DFT results

Compound; System; Method; Remark; Formation energy (reference species: Ru(s), HCl(g), H2(g)) [eV]; Weakening of adsorption relative to the clean surface (positive if weaker) [eV]
RuCl adsorbed on Al-terminated RuAl(100) precovered with 5.6 I per nm²; 1.07 nm² cell; r²SCAN+rVV10//rev-vdW-DF2; the same calculation in rev-vdW-DF2 missed its lab check on clean surfaces; 0.23; 0.47